DFT results

| compound | symmetry | system | method | remark | result |
|---|---|---|---|---|---|
| ZnAgPd₂ | Fm-3m, No. 225 | substitutional cobalt on the palladium site, 1 in 16 | r²SCAN | doubtful: the run may have ended in a false, metastable or unconverged electronic or spin state | ΔE_sub 1.92 eV |
| BaI₂O₆ | C2/c, No. 15 | (010) face, 7.9 Å film | vdW-DF-cx | doubtful: it includes the strain energy of another functional's geometry | γ_surf 0.46 J m⁻² |
| AlLuMgO₄ | R3m, No. 160 | neutral magnesium-on-aluminum antisite defect, 28-atom cell, from the pure elements | SevenNet-0+D3(BJ) (machine-learned potential) | - | formation energy 2.05 eV |
| GaZnAsS | R3m, No. 160 | - | PET-OMAD-S (machine-learned potential) | - | volume 21.0 Å³/atom |
| ZnFe₈ | I4/mmm, No. 139 | - | r2SCAN+rVV10 | - | magnetic moment 2.34 μB per atom |
| Al₂Ag₃Au₃ | P-62m, No. 189 | neutral oxygen interstitial, 24-atom cell, from the pure elements | HSE | doubtful: it includes the strain energy of another functional's geometry | formation energy -1.29 eV |
| Mo₃TiS₆Se₂ | Pm, No. 6 | neutral titanium-on-molybdenum antisite defect (site 3 of 3), 24-atom cell | HSEsol | - | density of states N(E) averaged over approximately EF ± 0.4 eV 0.373 states/eV per atom |
| Al₂Pd | Fm-3m, No. 225 | substitutional ruthenium on the palladium site, 1 in 16 | HSE | - | density of states N(E) averaged over approximately EF ± 0.4 eV 0.313 states/eV per atom |
| Ni₅TiSi | P4/mmm, No. 123 | - | HSEsol | - | density of states N(E) averaged over approximately EF ± 0.4 eV 0.244 states/eV per atom |
| L12 Ru₃Nb | Pm-3m, No. 221 | substitutional lithium on the niobium site, 1 in 8 | r²SCAN | - | density of states N(E) averaged over approximately EF ± 0.4 eV 1.085 states/eV per atom |
| ordered TaWS₁.₅Se₂.₅ | P3m1, No. 156 | neutral selenium vacancy defect (site 1 of 5), 48-atom cell, from the pure elements | rVV10 | - | formation energy 3.14 eV |
| Zn₄Ag₃Rh | P4/mmm, No. 123 | (110) face, 4.3 Å film | r2SCAN+D3(BJ)-ATM | doubtful: it includes the strain energy of another functional's geometry | γ_surf 1.34 J m⁻² |
| AuZr₃Hf₃Sb₂ | P31m, No. 157 | substitutional arsenic on the antimony site, 1 in 6 | HSE | - | density of states N(E) averaged over approximately EF ± 0.4 eV 0.451 states/eV per atom |
| NbNa₂F₆ | P4₂/mnm, No. 136 | - | r2SCAN+D3(BJ)-ATM | - | density of states N(E) averaged over approximately EF ± 0.4 eV 0.859 states/eV per atom |
| AlAuCa | P31m, No. 157 | neutral gold-on-calcium antisite defect, 27-atom cell | DFT-LDA | - | density of states N(E) averaged over approximately EF ± 0.4 eV 0.513 states/eV per atom |
| Sn₃Ge₇Si₂ | C2, No. 5 | neutral tin vacancy defect (next to 2 Ge and 2 Sn), 36-atom cell, from the pure elements | vdW-DF3-opt2 | doubtful: it includes the strain energy of another functional's geometry | formation energy 0.97 eV |
| PtSnS₄ | C2/m, No. 12 | - | HSE | - | onset of the high-absorption region (α ≥ 10/μm) 2.246 eV; reflectance at 589 nm 38.26 %; real refractive index (589 nm) 4.242; absorption index k at 589 nm 0.074; real refractive index (193 nm) 2.232; absorption index k at 193 nm 1.729 |
| AgZrHf | I4mm, No. 107 | (110) face, 4.5 Å film | GGA-PBEsol | - | γ_surf 1.85 J m⁻² |
| NiCo₂ | - | (001) thin film, about 10 Å thick ({100} on the underlying cubic axes), with Ru for the outermost Co | GGA-PBEsol | - | maximum local spin moment 1.749 μB |
| ordered Hf₀.₅Zr₀.₅S₀.₅Se₁.₅ | Cm, No. 8 | two-dimensional crystal, 3 layers | SCAN | doubtful | E_vac − E_VBM 6.02 eV |
| GaAu₂PdSc₄ | R-3m, No. 166 | neutral palladium-on-gold antisite defect, 32-atom cell | MS0 | - | density of states N(E) averaged over approximately EF ± 0.4 eV 0.583 states/eV per atom |
| SnRh₅YP₂ | P4/mmm, No. 123 | substitutional gallium on the tin site, 1 in 4 | HSE | - | ΔE_sub 0.39 eV |
| Cu₃Au₂Pt₂ | P-1, No. 2 | substitutional indium on the gold site, 1 in 8 | HSE | - | density of states N(E) averaged over approximately EF ± 0.4 eV 0.276 states/eV per atom |
| MgCa₂Se₃ | Immm, No. 71 | (100) face, 4.0 Å film | r²SCAN | - | conduction band minimum below the vacuum level 2.30 eV |
| Sn₂CuAu | P-3m1, No. 164 | (10-10) face, 7.3 Å film | r²SCAN | - | mean nearest-neighbour (NN) spacing 2.636 Å; film thickness (nucleus to nucleus) 6.156 Å; shortest interatomic distance 2.472 Å |
| beta-BiCsS₂ | - | (001) face, 10.8 Å film | r2SCAN+SOC | - | E_vac − E_VBM 4.55 eV |
| PdGa | P213 | - | OFR2 | - | density of states N(E) averaged over approximately EF ± 0.4 eV 0.289 states/eV per atom |
| ordered CsLi₂As₀.₅Sb₀.₅ | Pmm2, No. 25 | substitutional lead on the lithium site (next to 1 As, 3 Li and 2 Sb), 1 in 16 | GGA-PBEsol | - | calculated widest band gap in the vicinity of the Fermi level 0.844 eV; calculated gap between the highest occupied and lowest unoccupied levels 0.000 eV |
| Al₂RuTi | F-43m, No. 216 | - | ωB97X | - | calculated widest band gap in the vicinity of the Fermi level 5.109 eV; calculated gap between the highest occupied and lowest unoccupied levels 5.109 eV |
| β1-AlCu₃ | - | substitutional magnesium on the copper site (next to 4 Al and 4 Cu), 1 in 24 | r²SCAN | - | density of states N(E) averaged over approximately EF ± 0.4 eV 0.266 states/eV per atom |
| Au₄Si | C222₁, No. 20 | (001) face, 11.7 Å film | rMS-RPBEl | doubtful: it includes the strain energy of another functional's geometry | γ_surf 0.83 J m⁻² |
| L12 PtFe₃ | - | substitutional tantalum on the iron site, 1 in 24 | PBEsol+DMFT | - | largest paramagnetic-state d-shell local moment at long times 2.099 μB; largest instantaneous d-electron local moment 2.534 μB |